Simulation summary

compound  space group  system  method  remark  result  experiment
D03 Fe$_{3}$Co  Fm$\bar{3}$m  -  WC  doubtful: it includes the strain energy of another functional's geometry  alloy formation energy referenced to the Im$\bar{3}$m phases of iron and cobalt -43.89 meV per atom  -
dhcp Co  -  (0001)-oriented surface, 18.2 Å film  PBE  -  surface energy σ 2.10 J m⁻²  Co (Fm-3m): mean surface energy = 1.95 J/m² (solid-vapour, near melting point)
LaMn$_{2}$Si$_{2}$  I4/mmm  (101)-oriented surface, 7.5 Å film  PBE  -  E$_{vac}$ − E$_{F}$ 4.37 eV  -
WAl$_{12}$  Im$\bar{3}$  -  r2SCAN  -  D(E) averaged from about 0.4 eV below to about 0.4 eV above E$_{F}$ 0.309 states/eV per atom  -
Au$_{5}$CuSn$_{6}$  R$\bar{3}$  -  r2SCAN  -  a 7.509 angstrom; unit cell dimension c 16.44 angstrom  -
rock-salt LiBr  -  neutral Br vacancy, 54-atom cell, Br-rich  r2SCAN  -  E$_{f}$ 4.58 eV  -
GeSc$_{2}$Se$_{2}$Te$_{2}$  Imm2  (100)-oriented surface, 5.6 Å film  PBE  -  VBM depth below vacuum 4.54 eV  -
monoclinic ZrO2  P21/c  (001) surface, 8.0 Å film  PBE  -  nearest-neighbor distance averaged over all atoms 2.007 angstrom; slab thickness between the outermost nuclei 7.310 angstrom; minimum atomic pair distance r$_{min}$ 1.980 angstrom  -
InSb  Cmcm  Sn on the In site (next to 6 Sb), 1 in 12  PBE  -  D(E) averaged from about 0.4 eV below to about 0.4 eV above E$_{F}$ 0.417 states/eV per atom  -
GaAlSb$_{2}$  Cm  (010)-oriented surface, 8.2 Å film  WC  -  calculated energy band gap 0.00 eV  -
KLaTi$_{2}$O$_{6}$  I$\bar{4}$2m  (100)-oriented surface, 5.5 Å film  PBE  -  calculated min. direct gap 3.090 eV  -
TaVO$_{5}$  P2$_{1}$/m  -  HSE06  -  calculated energy band gap 2.99 eV  -
Al$_{3}$P$_{2}$As  Imm2  Zn on the Al site (next to 2 As and 2 P), 1 in 15  BLYP  doubtful: it includes the strain energy of another functional's geometry  substitutional energy 1.90 eV  -
2H-SiC  -  (10$\bar{1}$0)-oriented surface, 8.0 Å film, hydrogen-capped  HSEsol  -  calculated min. direct gap 4.126 eV  bulk SiC (cubic, F-43m): smallest direct gap = 6.0 eV (300 K)
Ga$_{3}$Al$_{2}$P$_{5}$  R3m  -  HSE06  -  calculated energy band gap 2.32 eV  -
2H-AlP  -  (10$\bar{1}$0)-oriented surface, 6.7 Å film  PBEsol  -  calculated energy band gap 1.74 eV  bulk AlP (F-43m): band gap = 2.45 eV (300 K)